{"compound": "SbAs3Se6", "space_group": "P21/m", "system": "neutral As vacancy, site 2e at 0.91 0.25 0.15, As-rich", "method": "r²SCAN+rVV10", "E_form [eV]": 1.28}
{"compound": "C8H8O2", "space_group": "P21/c", "system": "F on O's site, site 4e at 0.11 0.05 0.87", "method": "r²SCAN+rVV10 with HSE06 band edges", "trap level Et − Ev (+1/−1) [eV]": 1.84, "trap depth Ec − Et (+1/−1) [eV]": 1.85}
{"compound": "intermetallic Ba8AgBi5", "space_group": "I-4, #82", "system": "(001) surface plane, terminated by half a plane of Ag, with 2 Ba beneath, from the bulk band edges", "method": "r²SCAN+rVV10", "ionisation energy [eV]": 3.18}
{"compound": "BeO", "system": "O migration by the vacancy mechanism, wurtzite, charge +2", "method": "RPA+ on r²SCAN's orbitals", "remark": "not checked against measurements", "hopping barrier ΔEm for the shortest site-to-site jump (2.68 Å) [eV]": 2.29}